Hf2ZrN4 [Cmcm] / DFT (r2SCAN) / cohesive energy with SOC: 7.11 eV atom⁻¹
WO3 [Cmcm] / DFT (r2SCAN) / cohesive energy with SOC: 6.32 eV atom⁻¹; vs experiment: WO3 (P21/c): cohesive energy = 2439.8 kJ/mol (atomisation enthalpy at 298 K)
LiTaO3 [Pnma] / DFT (r2SCAN) / cohesive energy with SOC: 6.35 eV atom⁻¹
LaTaO4 [P2/c] / DFT (r2SCAN) / cohesive energy with SOC: 7.30 eV atom⁻¹
MgIrO4 [P21/c] / DFT (r2SCAN) / cohesive energy with SOC: 4.72 eV atom⁻¹
HfZr3O8 [P-1] / DFT (r2SCAN) / cohesive energy with SOC: 7.55 eV atom⁻¹
Li8TaO6 [P-1] / DFT (r2SCAN) / cohesive energy with SOC: 4.66 eV atom⁻¹
Y3IrO7 [P21/m] / DFT (r2SCAN) / cohesive energy with SOC: 6.45 eV atom⁻¹
Ca2WO5 [C2] / DFT (r2SCAN) / cohesive energy with SOC: 6.16 eV atom⁻¹
Mg2HfO4 [C2/m] / DFT (r2SCAN) / cohesive energy with SOC: 6.21 eV atom⁻¹